formula; system; functional; remark; energy of the deepest well located, relative to the separated reactants [eV]; E(separated products) − E(most strongly bound state found) [eV]
β-ZrF4(100); ligand transfer F* + Hhfac → hfac* + HF, which hands hfac to a top Zr atom (originally bonded to 6 F), 1.54 nm² cell; ωB97M-V//r2SCAN+rVV10; not checked against measurements; -1.49; 0.82